Calculated properties

Calculations on the gas-phase addition RuOF4 + NH3 → Ru(NH2)(OH)F4 with ωB97M-V//ωB97X-D3(BJ) (remark: not checked against measurements; spin-contaminated) yield a reaction enthalpy at 298 K of -20.0 kJ/mol, a Gibbs energy of reaction at 100 °C and 1 bar of 21.2 kJ/mol, a Gibbs energy of reaction at 200 °C and 1 bar of 31.7 kJ/mol, a Gibbs energy of reaction at 300 °C and 1 bar of 41.8 kJ/mol and a Gibbs energy of reaction at 400 °C and 1 bar of 51.5 kJ/mol.